Crystal & Symmetry & Theory & Field gradient Vzz (Mg) [×10²¹ V/m²] & Field gradient's asymmetry (Mg) & Quadrupole coupling size (Mg) [MHz] & Highest NQR line (Mg) [MHz] \\
\hline
MgMn$_4$O$_8$ & R$\bar{3}$m & r2SCAN+U & -1.28 & 0.00 & 6.18 & 1.85 \\